monoclinic ZrO<sub>2</sub>, carbon on the oxygen site adjacent to chlorine on the oxygen site, charge 0, spin 1/2, on the O site with 4 Zr at a mean 2.21 Å and the O site with 3 Zr at a mean 2.09 Å, about C1 symmetry, nucleus: Zr with 6 O at 2.09 to 2.23 Å, 1 C at 2.27 Å and 1 Cl at 3.24 Å, 2.27 Å from the atom with the most spin
functional: HSE06
remark: this charge is never the stable one; the isotropic part lacks core polarization
⁹¹Zr anisotropic hyperfine coupling constant b (A∥ = a + 2b): -1.24 MHz

HfZrO<sub>4</sub> (#7), carbon on the oxygen site adjacent to fluorine on the oxygen site, polar orthorhombic phase, Hf and Zr in alternate (001) planes, charge 0, spin 1/2, on the O site with 1 Hf and 2 Zr at a mean 2.11 Å and the O site with 2 Hf and 2 Zr at a mean 2.19 Å, about C1 symmetry, nucleus: Zr with 6 O at 2.04 to 2.32 Å and 1 C at 2.22 Å, 2.22 Å from the atom with the most spin
functional: PBEsol on HSE06 geometries
remark: this charge is never the stable one; the isotropic part lacks core polarization
⁹¹Zr anisotropic hyperfine coupling constant b (A∥ = a + 2b): -7.37 MHz